Simulation summary

Crystal, Symmetry, Method, Result
Ti4SiN2S, P-6m2, r2SCAN, number of electrons in occupied 3p states per S atom 4.6; S 3p-band center vs. E_F (occupied states) -5.57 eV
PtIrNbTi, "Pmmm, No. 47", r2SCAN, number of electrons in occupied 5d states per Pt atom 8.8; Pt 5d-band center vs. E_F (occupied states) -4.23 eV
V2FeSe4, "Cm, No. 8", r2SCAN, number of electrons in occupied 3d states per Fe atom 6.3; centre of gravity of the occupied Fe 3d states with respect to the top of the valence band -3.75 eV; number of electrons in occupied 3d states per V atom 3.8; centre of gravity of the occupied V 3d states with respect to the top of the valence band -1.76 eV; number of electrons in occupied 4p states per Se atom 4.7; centre of gravity of the occupied Se 4p states with respect to the top of the valence band -3.34 eV
PdNiGe2, "Pmc21, No. 26", r2SCAN, number of electrons in occupied 3d states per Ni atom 8.9; Ni 3d-band center vs. E_F (occupied states) -2.52 eV; number of electrons in occupied 4d states per Pd atom 9.2; Pd 4d-band center vs. E_F (occupied states) -4.07 eV; number of electrons in occupied 4s states per Ge atom 1.5; Ge 4s-band center vs. E_F (occupied states) -9.07 eV
C8H14CuO12, "P21, No. 4", r2SCAN+rVV10, number of electrons in occupied 3d states per Cu atom 9.2; centre of gravity of the occupied Cu 3d states with respect to the top of the valence band -1.78 eV; number of electrons in occupied 1s states per H atom 0.5; centre of gravity of the occupied H 1s states with respect to the top of the valence band -6.21 eV; number of electrons in occupied 2p states per C atom 2.2; centre of gravity of the occupied C 2p states with respect to the top of the valence band -5.61 eV
Rh3Nb12Ta, "Pmmm, No. 47", r2SCAN, number of electrons in occupied 5d states per Ta atom 3.9; Ta 5d-band center vs. E_F (occupied states) -1.91 eV; number of electrons in occupied 4d states per Nb atom 4.2; Nb 4d-band center vs. E_F (occupied states) -2.12 eV; number of electrons in occupied 4d states per Rh atom 8.1; Rh 4d-band center vs. E_F (occupied states) -3.14 eV
La6Co3Ag, P21/m, r2SCAN, number of electrons in occupied 5d states per La atom 2.3; La 5d-band center vs. E_F (occupied states) -1.59 eV; number of electrons in occupied 4f states per La atom 0.2; La 4f-band center vs. E_F (occupied states) -1.36 eV; number of electrons in occupied 3d states per Co atom 8.0; Co 3d-band center vs. E_F (occupied states) -1.53 eV
Al3Co8Mn4Ge, "R-3m, No. 166", r2SCAN, number of electrons in occupied 4s states per Ge atom 1.4; Ge 4s-band center vs. E_F (occupied states) -9.89 eV; number of electrons in occupied 4p states per Ge atom 3.2; Ge 4p-band center vs. E_F (occupied states) -4.46 eV